{"compound": "gaseous triplet CuH(SiH3)Cp", "method": "ωB97X-D3(BJ)", "remark": "a species has a lower, rearranged form; a species is a high-lying triplet, not what would really form", "total dipole moment [D]": 3.84}
{"compound": "gaseous IrH(OH)Cl3", "method": "ωB97X-D3(BJ)", "total dipole moment [D]": 1.04}
{"compound": "gaseous Hf(CH3O)3I", "method": "ωB97X-D3(BJ)", "total dipole moment [D]": 3.94}
{"compound": "gaseous Ta(NH2)3Cp2", "method": "ωB97X-D3(BJ)", "total dipole moment [D]": 3.15}
{"compound": "gaseous Co2(C8H17N2)4 (C8H17N2 has SMILES CC[N-]C(C)=NC(C)(C)C)", "system": "from the solid, SG P21/c, 4 formula units in the primitive cell", "method": "rev-vdW-DF2", "permanent dipole moment [D]": 1.40, "average length of the Co–N bonds [Å]": 2.068}
{"compound": "gaseous Na3(C7H18NSi)3 (C7H18NSi has SMILES CC(C)(C)[N-][Si](C)(C)C)", "system": "from the crystal with space group P-1, 2 formula units per primitive cell, an ordered model of a disordered crystal", "method": "rev-vdW-DF2", "permanent dipole moment [D]": 0.57, "average length of the Na–N bonds [Å]": 2.357, "mean d(Na···Na), bridged [Å]": 3.495}
{"compound": "gaseous Al(CH2CHCH2)(N(CH3)2)2", "method": "ωB97X-D3(BJ)", "total dipole moment [D]": 0.84}
{"compound": "gaseous InC14H33O4Si, the monomer of In2(C12H27O4Si)2(Me)4 (C12H27O4Si has SMILES CC(C)(C)O[Si]([O-])(OC(C)(C)C)OC(C)(C)C)", "system": "from the crystal with space group Pnn2, 2 formula units per primitive cell, hypothetical packing copied from the Al analogue", "method": "rev-vdW-DF2", "permanent dipole moment [D]": 1.80}
{"compound": "gaseous RhH(acac)Br(CO)", "system": "acac: acetylacetonate", "method": "ωB97X-D3(BJ)", "total dipole moment [D]": 5.92}
{"compound": "gaseous AlC7H23N2Si2, the monomer of Al2(hmds)2(Me)2(NH2)2", "system": "from the P21/c crystal, 2 f.u. per primitive cell, hypothetical, assumed isostructural with the Ga analogue", "method": "rev-vdW-DF2", "permanent dipole moment [D]": 0.49, "harmonic frequency of the softest vibrational mode [cm-1]": 28}
{"compound": "gaseous Ti(C11H21Si2)2(NH2) (C11H21Si2 has SMILES C[Si](C)(C)c1cc[c-]([Si](C)(C)C)c1)", "system": "from the solid, SG P21/c, 4 formula units in the primitive cell", "method": "rev-vdW-DF2", "permanent dipole moment [D]": 0.19, "average length of the Ti–N bonds [Å]": 1.953, "average length of the Ti–C bonds [Å]": 2.374}
{"compound": "gaseous Mo(CH3CH(CH3)O)(N(CH3)2)3", "method": "ωB97X-D3(BJ)", "total dipole moment [D]": 1.12}
{"compound": "gaseous NiH2", "method": "ωB97X-D3(BJ)", "remark": "a ground state's spin is unsure", "total dipole moment [D]": 1.99}
{"compound": "gaseous Rh(CH3)(chd)", "system": "chd: 1,3-cyclohexadiene", "method": "ωB97X-D3(BJ)", "total dipole moment [D]": 2.05}
{"compound": "gaseous SiClF2CH3", "method": "ωB97X-D3(BJ)", "total dipole moment [D]": 2.31}
{"compound": "gaseous IrH(CH2CHCH2)(OH)(CO)2", "method": "ωB97X-D3(BJ)", "total dipole moment [D]": 2.25}
{"compound": "gaseous GaC10H24N3, the monomer of Ga2(C6H14N3)2(Et)4", "system": "from the crystal with space group P-1, 1 formula unit per primitive cell", "method": "rev-vdW-DF2", "permanent dipole moment [D]": 2.32}
{"compound": "gaseous Co(CO)2(NO)(SMe2)", "system": "name: dicarbonyl(dimethyl sulfide)(nitrosyl)cobalt", "method": "ωB97M-V without VV10//ωB97X-D3(BJ)", "remark": "spin-contaminated", "permanent dipole moment [D]": 4.01}
{"compound": "gaseous Ni(NH2NH)(dmap)", "system": "dmap: 1-dimethylamino-2-propoxide", "method": "ωB97X-V", "total dipole moment [D]": 3.07}
{"compound": "gaseous Nb(CH3C(O)O)F4", "method": "ωB97X-D3(BJ)", "total dipole moment [D]": 3.57}
{"compound": "gaseous Zn(C4H7)2 (C4H7 has SMILES [CH-]=C(C)C)", "system": "derived from the crystal (space group P21, 16 formula units per primitive cell)", "method": "rev-vdW-DF2", "permanent dipole moment [D]": 0.81}
{"compound": "gaseous MoH(CH3O)I4", "method": "ωB97X-D3(BJ)", "total dipole moment [D]": 4.17}
{"compound": "gaseous IrHCp(OH)", "method": "ωB97X-D3(BJ)", "total dipole moment [D]": 3.15}
{"compound": "gaseous Dy2C20Cl2H20, the dimer of Dy(C5H5)2Cl", "system": "derived from the crystal (space group P212121, 4 formula units per primitive cell)", "method": "rev-vdW-DF2", "permanent dipole moment [D]": 0.01, "harmonic frequency of the softest vibrational mode [cm-1]": 7}
{"compound": "gaseous Mo((CH3)3CN)2(SiCl3)Cl", "method": "ωB97X-D3(BJ)", "total dipole moment [D]": 5.10}
{"compound": "gaseous SiH2ISiHClI", "method": "ωB97X-D3(BJ)", "total dipole moment [D]": 0.79}
{"compound": "gaseous MoH(GeH3)(CO)5", "method": "ωB97X-D3(BJ)", "remark": "a species has a lower, rearranged form", "total dipole moment [D]": 1.11}
{"compound": "gaseous TaH4Cl", "method": "ωB97X-D3(BJ)", "total dipole moment [D]": 1.27}
{"compound": "gaseous Sc(CH3O)(MeCp)2", "method": "ωB97X-D3(BJ)", "total dipole moment [D]": 0.63}
{"compound": "gaseous triplet Cu(SiH2Cl)Cl2", "method": "ωB97X-D3(BJ)", "remark": "a species has a lower, rearranged form; a species is a high-lying triplet, not what would really form", "total dipole moment [D]": 1.87}
{"compound": "gaseous NiClI", "method": "ωB97X-D3(BJ)", "total dipole moment [D]": 0.89}
{"compound": "gaseous SePh2", "system": "name: diphenylselenium", "method": "ωB97M-V without VV10//ωB97X-D3(BJ)", "permanent dipole moment [D]": 1.45}